Calculated properties

| Crystal | Space group | Theory | Mixing enthalpy with respect to F4̄3m ScN and F4̄3m InN [meV per atom] |
|---|---|---|---|
| cubic ScIn₃N₄ | P4̄3m, cubic | SCAN | 6.397 |